At the r2SCAN level, a Pb_{Mg} center in trigonal B1 Ga2 Mg3 Ru3 (P31m, No. 157) (on 1 of 9 sublattice sites) shows a lattice constant a of 6.845 Å, a lattice constant c of 3.129 Å, a mean distance from the doped site to its 13 nearest neighbours of 2.870 Å and a change in volume per atom of 1.992 %.